Computed values

Crystal; Space group; Theory; Bulk elastic modulus [GPa]
orthorhombic Sn4OF6; P2_12_12_1; r2SCAN; 13
Y2FeRh2Ir2B4; Fmmm; r2SCAN; 208
ZrCoRhSn; F-43m; r2SCAN; 169
tetragonal La2RuRh3Sb4; P-4m2; r2SCAN; 126